First-principles data

When hafnia in I4/m is calculated with PBE0, the net spin moment is 0.0 μ_B/atom.

We ran DFT (r2SCAN) on Pb3NiNb3SbO13 in Cc and found that its net spin moment is 0.0 μ_B/atom.